Simulation summary

formula, case, functional, remark, initial-state O 1s binding-energy shift (relative to its element's mean in the defect-free film) [eV], initial-state O 1s binding-energy shift (relative to the same atom without the defect) [eV]
a-InGaZnO4 at a low density of 5.53 g/cm³, "O atom (bonded to 3 In and 1 Ga; 2.68 Å from the defect) at an O vacancy (charge +2; the missing O was bonded to 2 In, 1 Ga and 1 Zn; nearest metals Ga at 2.2 Å, In at 2.3 Å, In at 2.6 Å, Zn at 3.7 Å and Zn at 3.7 Å)", r²SCAN, "not checked against measurements; a learned potential made the glass; includes a lasting rearrangement of the glass; without the cell's charged background, about 0.2 eV higher per unit of positive charge; with the core hole its sign may differ", 0.28, 0.35